DFT results

Within rMS-RPBEl, the CaCo<sub>2</sub>B<sub>2</sub>N (100) surface (space group I4/mmm, #139) (6.9 Å thick film) (remark: doubtful) is found to have a spin polarisation of the electronic states near the Fermi level of -19.26 %.